r2SCAN gives Ag2CaMg2 (I4/mmm, tetragonal) a colour CIELAB (L*) of 94, a colour CIELAB (a*) of -1, a colour CIELAB (b*) of 7 and a colour CIELAB (C*) of 8. r2SCAN predicts that AgPt6Ta (P4/mmm, tetragonal) has a calculated band gap with spin-orbit coupling of 0.00 eV. r2SCAN+rVV10 gives Cr3MnTe8 (R-3m, rhombohedral) a sizes of spin moments (with spin-orbit coupling, Mn) of 3.52 μB, a sizes of spin moments (with spin-orbit coupling, Cr) of 2.98 μB, a sizes of spin moments (with spin-orbit coupling, Te) of 0.19 μB and a net spin moment (with spin-orbit coupling) of 10.79 μB per formula unit. r2SCAN shifted to the HSE06 gap gives BaCuF8Sr2 (P-1, triclinic) an onset of direct absorption at 1 per μm of 5.75 eV, a calculated onset above band gap of 0.32 eV, an onset of direct absorption at 10 per μm of 8.14 eV, a direct absorption at 589 nm of 0.00 per μm and an efficiency of an ideal solar cell 0.5 μm thick by direct absorption of 0.0 %.